Calculated properties

compound; system; functional; remark; result
otherwise clean Si(001)-2×1, calculated in a cell of four dimers; reaction Cl* + H* → HCl(g) (recombinative desorption) at neighbouring atoms of two dimers in one row (Si-Cl and Si-H), 1.18 nm² cell; HSE06-D3(BJ)//r²SCAN+rVV10; "r2SCAN+rVV10 missed its lab check on barriers; no saddle was found"; barrier height 2.67 eV
hydroxylated (101) surface of α-cristobalite SiO2, 4.9 OH nm⁻², all single silanols; "reaction O-Hf(NEtMe)(OH)2* + H2O → O-Hf(OH)3* + HNEtMe (co-reactant's ligand exchange; following O-H* + Hf(NEtMe)4 → O-Hf(NEtMe)3* + HNEtMe and then O-Hf(NEtMe)3* + H2O → O-Hf(NEtMe)2(OH)* + HNEtMe and then O-Hf(NEtMe)2(OH)* + H2O → O-Hf(NEtMe)(OH)2* + HNEtMe; the grafted Hf is bonded to one O and one OH of the surface), 1.63 nm² cell"; HSE06-D3(BJ)//r²SCAN+rVV10; r2SCAN+rVV10 missed its lab check on barriers; "forward reaction barrier from the adsorbed state 0.15 eV; transition-state energy relative to the separated reactants -0.47 eV; reverse activation energy from the adsorbed products 1.05 eV; maximum uphill energy along the full pathway through desorption, from any state to any later one 1.01 eV"